Compound & Space group & Case & Method & Result \\
\hline
alpha-germanium nitride & - & carbon on the nitrogen site (site 1 of 4), 1 in 16 & PBEsol & substitution energy 2.85 eV \\
BaCuO$_3$ & P6$_3$/mmc, no. 194 & - & AM05 & calculated band gap 0.00 eV \\